Within PBE, L12 LaPb3 is found to have a lowest q = 0 optical phonon frequency ν_opt (minus sign if imaginary) of 54.49 cm⁻¹.

ZrGeO4 (space group No. 119) (pressurized to 6 GPa) was studied in PBEsol, where its lowest q = 0 optical phonon frequency ν_opt (minus sign if imaginary) equals 160.1 cm⁻¹, its relative permittivity ε_r (electronic contribution, averaged over directions) equals 4.358, its long-wavelength index of refraction (isotropic average) equals 2.087 and its optical birefringence (extraordinary minus ordinary) equals 0.019.

Within RPBE, ordered K0.5Na0.5TaO3 (space group No. 123) is found to have a lowest q = 0 optical phonon frequency ν_opt (minus sign if imaginary) of -89.00 cm⁻¹.

Within Stillinger-Weber (force field), ordered CdSe0.5Te0.5 (space group No. 156) (ε_biax = -1.5% in the (11-20) plane, all other strains zero) is found to have a lowest q = 0 optical phonon frequency ν_opt (minus sign if imaginary) of 62.99 cm⁻¹.

Within SevenNet-l3i5 (machine-learned potential), TlBiSe2 (space group No. 166) ((0001) biaxial strain, ε = +2%) is found to have a lowest q = 0 optical phonon frequency ν_opt (minus sign if imaginary) of 37.49 cm⁻¹.

Cs2CuAlCl6 (space group No. 164) was studied in PET-OMAD-S (machine-learned potential), where its lowest q = 0 optical phonon frequency ν_opt (minus sign if imaginary) equals 18.70 cm⁻¹.

Within PBE, half-Heusler ScNiSb is found to have a lowest q = 0 optical phonon frequency ν_opt (minus sign if imaginary) of 194.1 cm⁻¹.

Within PBE, rock-salt TiN (space group Fm-3m) (+1.5% biaxial strain in the (110) plane, other dimensions held) is found to have a lowest q = 0 optical phonon frequency ν_opt (minus sign if imaginary) of 459.6 cm⁻¹.

Within PBEsol, RuCuNb2 (space group No. 123) is found to have a lowest q = 0 optical phonon frequency ν_opt (minus sign if imaginary) of 118.0 cm⁻¹.

Mg2LiPd3In2 (space group No. 115) was studied in MACE-MPA-0 (machine-learned potential), where its lowest q = 0 optical phonon frequency ν_opt (minus sign if imaginary) equals 61.03 cm⁻¹.

Ta2Br (space group No. 12) was studied in PBEsol, where its lowest q = 0 optical phonon frequency ν_opt (minus sign if imaginary) equals -43.52 cm⁻¹.

Within CHGNet 0.3.0 (machine-learned potential), CdNi3O4 (space group No. 221) is found to have a lowest q = 0 optical phonon frequency ν_opt (minus sign if imaginary) of 68.80 cm⁻¹.